Simulation summary

Formula & Symmetry & Functional & Formation energy per atom [eV atom⁻¹] \\
\hline
Ba2BeP2 & Ibam, #72 & DFT-r2SCAN & -1.06 \\